PBEsol on HSE06 geometries gives the gallium–gallium complex (Ga(In)–Ga(In)) in bixbyite In2O3 (No. 206) (charge +1, spin 1/2, on the In site with 6 O at a mean 2.18 Å and the In site with 6 O at a mean 2.19 Å, about C1 symmetry, nucleus: In with 6 O at 2.09 to 2.32 Å, 4.85 Å from the atom with the most spin) a ¹¹⁵In nuclear quadrupole coupling constant of -186 MHz and a net unpaired spin inside the atomic Voronoi polyhedron of 0.001 electrons.